DFT results

## Cd$_3$Hg$_3$S$_2$Se$_4$ (P3m1)
DFT-PBEsol results
average volume per atom: 27 Å³/atom

## hexagonal B$_2$Nb
DFT (LDA) results
mean density of states in a window of roughly ±0.2 eV centred on E$_F$: 0.340 states/eV per atom
average electron speed at the Fermi level: 8.231 10⁵ m/s

## tetragonal perovskite O$_3$SnSr, pressure: 6 GPa
mBJ results
median energy of optical transitions: 11.17 eV

## TiPdNi4 (F-43m), -2.4% uniaxial strain along [001]
DFT-r2SCAN results
ρ: 9.086 g cm⁻³
average distance from each atom to its closest neighbor: 2.435 angstrom
shortest Ti nearest-neighbour distance: 2.681 angstrom
d$_{max}$ from Ti to its first coordination shell: 2.848 angstrom
average transverse strain: 0.787 %

## NbW3S7Se (P3m1)
optB88-vdW results
mean density of states in a window of roughly ±0.4 eV centred on E$_F$: 0.210 states/eV per atom

## CaGeTe$_2$ (Imma)
PET-OMAD-S (machine-learned potential) results
formation energy: -0.8 eV atom⁻¹

## B$_3$InN$_4$ (Amm2), -0.75% equibiaxial strain in (010)
mTASK results
directional harmonic mean hole mass ⟨1/m$_h$*⟩⁻¹: 0.618 mₑ

## Rn (Fm-3m)
rVV10 results
average electron effective mass: 0.26 mₑ